Simulation summary

baddeleyite-type hafnium oxide, F atom occupying an O lattice site neighboring a vacancy on the O sublattice (F_O–V_O), charge 0, spin 1/2, on the O site with 4 Hf at a mean 2.20 Å and the O site with 3 Hf at a mean 2.08 Å, about C1 symmetry, nucleus: Hf with 6 O at 2.04 to 2.25 Å, 3.29 Å from the atom with the most spin
functional: HSE06
net spin on the atom (in its Voronoi cell): 0.084 electrons
net s spin on the atom (in its PAW sphere): 0.001 electrons
net p spin on the atom (in its PAW sphere): 0.003 electrons
net d spin on the atom (in its PAW sphere): 0.050 electrons